With r2SCAN molecular dynamics, we obtain for the recoil ejection of NH from the surface of β-Si3N4(0001) with 6.0 Si-H and 6.0 NH per nm² (NH with 2 N-Si bonds to the surface given 11.21 eV of translational energy straight out along the normal, its N starting 1.22 Å under the highest atom, single run in a 1.50 nm² cell at 0 K) a largest displacement in the slab (as the NH comes clear) of 1.26 Å.
With PBEsol ΔSCF on r2SCAN+rVV10 geometries, we obtain for a C atom (bonded to H, 2 C and Mg; one of 5 alike) of intact adsorbed MgCp2 on hydroxylated α-Al2O3(0001), with 15.3 bridging OH per nm² (coverage 0.73 per nm²) (remark: its lab check passed, but had no case like this; partly dissociated, with a bond stretched by over 18%) a core-level C 1s binding energy (from the vacuum level of the adsorbate-free surface, calibrated to one measured line) of 287.92 eV.
Calculations on octafluorocyclobutane adsorbed on bare Mo(110) (adsorbed without dissociation, 0.89/nm²) with r2SCAN+rVV10 yield a shortest nonbonded distance from adsorbate F to surface Mo of 3.12 Å and a largest change in C-F bond length on adsorption of 0.013 Å.
With r2SCAN meta-GGA, we obtain for a freestanding 0.51 nm (110) film of Cu (Fm$\bar{3}$m) (thickness 4 ML, temperature 300 K, current direction [001]) (remark: not checked against measurements) a ballistic conductance per width (Fermi level shifted by -0.2 eV) of 7.04 G₀/nm, a ballistic conductance per width (Fermi level shifted by -0.1 eV) of 7.30 G₀/nm, a ballistic conductance per width (Fermi level shifted by +0.1 eV) of 7.72 G₀/nm and a ballistic conductance per width (Fermi level shifted by +0.2 eV) of 7.88 G₀/nm.
Calculations on the (3 3 $\bar{1}$) face of AlRu (Pm$\bar{3}$m) (miscut from (110), not reconstructed, second most favorable edge in PBEsol at the middle of the chemical potential range, most undercoordinated atom Ru with 7 neighbors, 0.5 Al atoms per period short of the bulk-plus-terrace count) with LDA on rescaled PBEsol geometries (remark: not checked against measurements) yield a surface energy (chemical potentials midway between the pure elements' limits) of 3.26 J/m2.
Calculations on the reaction MoO2Cl* + H2 → (MoO2Cl·H2)* (with its H-H bond parted) on hydroxylated monoclinic ZrO2(-111), with 4.5 bridging OH per nm², carrying the product of O-H* + MoO2Cl2 → O-MoO2Cl* + HCl (1.33 nm² cell) with HSE06-D3(BJ)//r2SCAN+rVV10 (remark: not checked against measurements; a structure isn't fully relaxed; the precursor's own reaction is doubtful) yield a reaction energy (from the separated reactants to the adsorbed products) of -0.54 eV.
Calculations on the gas-phase dissociation RhCl4 → RhCl3 + Cl with ωB97M-V//ωB97X-D3(BJ) (remark: not checked against measurements; a ground state's spin is unsure) yield a bond dissociation energy at 0 K of 1.76 eV.
With binary-encounter-Bethe (BEB) theory on Hartree-Fock orbitals with an ωB97M-V threshold, we obtain for gaseous SiHF3 (name: trifluorosilane) (remark: not checked against measurements) a total electron-impact ionization cross section at 15 eV of 0.0347 Å², a total electron-impact ionization cross section at 20 eV of 0.415 Å², a total electron-impact ionization cross section at 30 eV of 2.07 Å², a total electron-impact ionization cross section at 50 eV of 3.96 Å², a total electron-impact ionization cross section at 70 eV of 4.79 Å² and a total electron-impact ionization cross section at 100 eV of 5.18 Å².